{"compound": "amorphous InGaZnO₄", "system": "O atom (of a hydroxyl; neighbours Zn at 2.10 Å (which has 5 O), In at 2.12 Å (6 O), In at 2.25 Å (6 O); H at 0.975 Å; 0.98 Å from the defect) at interstitial H (charge -1; as a hydroxyl; nearest metals Zn at 2.1 Å, Ga at 2.4 Å, In at 2.5 Å, Zn at 2.6 Å and Zn at 2.7 Å)", "method": "r2SCAN ΔSCF", "remark": "a learned potential made the glass; metals trap two of the electrons, and in HSE06 such forms are almost never as stable as charge +1; includes a lasting rearrangement of the glass; without the cell's charged background, about 0.2 eV higher per unit of positive charge", "XPS chemical shift ΔEb of the O 1s level relative to its mean in the defect-free film [eV]": 1.44}